When the CH3NCCH2 + O → CH2CNCH2 + OH reaction with all species adsorbed on Cu(111) is calculated with rev-vdW-DF2, the d(C–H) at the transition state for the bond being cleaved is 1.37 Å, the forming H-O bond distance at the TS is 1.26 Å, the TS imaginary mode frequency with a frozen slab (absolute value) is 1475 1/cm, the total net Bader charge of the adsorbed species in the TS geometry is -1.25 e and the E_ZPE(TS) − E_ZPE(IS) is -0.14 eV.
When the elementary step Rh(CH2CHCH2)3* → Rh(CH2CHCH2)2(CH2CHCH)* + H* on NH-covered Rh(111) with 5.7 preadsorbed NH per nm² (1.57 nm² surface supercell) is calculated with rev-vdW-DF2 (remark: the barrier may be too low, as DFT didn't follow the whole path; DFT didn't follow the whole path), the d(C–H) at the transition state for the bond being cleaved is 1.49 Å, the TS imaginary mode frequency with a frozen slab (absolute value) is 608 1/cm, the total net Bader charge of the adsorbed species in the TS geometry is -0.10 e and the E_ZPE(TS) − E_ZPE(IS) is -0.23 eV.
We ran rev-vdW-DF2 on the reaction cyclo[C(CHC)CHCHCHCH]* + O* → cyclo[C(CHC)CCHCHCH]* + OH* on Ru(0001) and found that its d(C–H) at the transition state for the bond being cleaved is 1.73 Å, its forming H-O bond distance at the TS is 1.05 Å, its TS imaginary mode frequency with a frozen slab (absolute value) is 55 1/cm, its total net Bader charge of the adsorbed species in the TS geometry is -1.53 e and its E_ZPE(TS) − E_ZPE(IS) is -0.08 eV.
We ran rev-vdW-DF2 on Ti(C2H5)Cl3(ads) → Ti(C2H4)Cl3(ads) + H(ads) on Al-terminated Al3Ti(110) (remark: the program warned about an electronic state; further bonds break past the saddle) and found that its d(C–H) at the transition state for the bond being cleaved is 1.57 Å, its TS imaginary mode frequency with a frozen slab (absolute value) is 528 1/cm, its total net Bader charge of the adsorbed species in the TS geometry is -1.51 e and its E_ZPE(TS) − E_ZPE(IS) is -0.12 eV.
We ran rev-vdW-DF2 on the elementary step cyclo[C(CHCH)CHCHCHCH]* → cyclo[C(CHC)CHCHCHCH]* + H* on the Ir(111) surface and found that its d(C–H) at the transition state for the bond being cleaved is 1.54 Å, its TS imaginary mode frequency with a frozen slab (absolute value) is 866 1/cm, its total net Bader charge of the adsorbed species in the TS geometry is -0.43 e and its E_ZPE(TS) − E_ZPE(IS) is -0.15 eV.
When the Langmuir-Hinshelwood step O* + C5H5* → OH* + cyclo[CCHCHCHCH]* on the (111) facet of Mo is calculated with rev-vdW-DF2 (remark: the barrier may be far too high, as the path may not begin at the reactant's lowest pose), the d(C–H) at the transition state for the bond being cleaved is 1.41 Å, the forming H-O bond distance at the TS is 1.23 Å, the TS imaginary mode frequency with a frozen slab (absolute value) is 1359 1/cm, the total net Bader charge of the adsorbed species in the TS geometry is -1.37 e and the E_ZPE(TS) − E_ZPE(IS) is -0.15 eV.
When Co(CH2CHCH2)* dissociation to Co(CH2CHCH)* + H* on the CoAl(110) surface exposing both Al and Co is calculated with rev-vdW-DF2, the d(C–H) at the transition state for the bond being cleaved is 1.71 Å, the TS imaginary mode frequency with a frozen slab (absolute value) is 741 1/cm, the total net Bader charge of the adsorbed species in the TS geometry is -0.97 e and the E_ZPE(TS) − E_ZPE(IS) is -0.22 eV.
When the CH3CH2C(O)CCHCHCH + O → CH3CH2C(O)CCHCHC + OH reaction with all species adsorbed on Co(0001) is calculated with rev-vdW-DF2, the d(C–H) at the transition state for the bond being cleaved is 1.45 Å, the forming H-O bond distance at the TS is 1.27 Å, the TS imaginary mode frequency with a frozen slab (absolute value) is 1554 1/cm, the total net Bader charge of the adsorbed species in the TS geometry is -2.07 e and the E_ZPE(TS) − E_ZPE(IS) is -0.11 eV.
When CH2NH(ads) → CHNH(ads) + H(ads) on Si-terminated CoSi2(111) is calculated with rev-vdW-DF2, the d(C–H) at the transition state for the bond being cleaved is 1.50 Å, the TS imaginary mode frequency with a frozen slab (absolute value) is 865 1/cm, the total net Bader charge of the adsorbed species in the TS geometry is -1.14 e and the E_ZPE(TS) − E_ZPE(IS) is -0.16 eV.
When CH3CHCH* dissociation to CH3CCH* + H* at the (110) surface of tungsten is calculated with rev-vdW-DF2 (remark: the saddle is mainly another motion than the bond's breaking), the d(C–H) at the transition state for the bond being cleaved is 1.24 Å, the TS imaginary mode frequency with a frozen slab (absolute value) is 89 1/cm, the total net Bader charge of the adsorbed species in the TS geometry is -1.09 e and the E_ZPE(TS) − E_ZPE(IS) is -0.03 eV.
We ran rev-vdW-DF2 on the H-elimination step cyclo[CCHCHCHCH]* → cyclo[CCCHCHCH]* + H* on a NiAl(110) slab with Al/Ni termination and found that its d(C–H) at the transition state for the bond being cleaved is 1.69 Å, its TS imaginary mode frequency with a frozen slab (absolute value) is 724 1/cm, its total net Bader charge of the adsorbed species in the TS geometry is -1.49 e and its E_ZPE(TS) − E_ZPE(IS) is -0.13 eV.
When C2H4* dissociation to CH2CH* + H* on the Al3Sc(111) surface exposing both Al and Sc is calculated with rev-vdW-DF2, the d(C–H) at the transition state for the bond being cleaved is 1.74 Å, the TS imaginary mode frequency with a frozen slab (absolute value) is 898 1/cm, the total net Bader charge of the adsorbed species in the TS geometry is -1.89 e and the E_ZPE(TS) − E_ZPE(IS) is -0.16 eV.
When the reaction CH3NH2* → CH2NH2* + H* on Si-terminated C49-TiSi2(021) (axes a < c < b) is calculated with rev-vdW-DF2, the d(C–H) at the transition state for the bond being cleaved is 1.66 Å, the TS imaginary mode frequency with a frozen slab (absolute value) is 857 1/cm, the total net Bader charge of the adsorbed species in the TS geometry is -0.70 e and the E_ZPE(TS) − E_ZPE(IS) is -0.18 eV.
When the reaction CH3CHCH2* → CH3CHCH* + H* on N-terminated ε-TaN(10-11) is calculated with rev-vdW-DF2, the d(C–H) at the transition state for the bond being cleaved is 1.36 Å, the TS imaginary mode frequency with a frozen slab (absolute value) is 483 1/cm, the total net Bader charge of the adsorbed species in the TS geometry is -0.87 e and the E_ZPE(TS) − E_ZPE(IS) is -0.12 eV.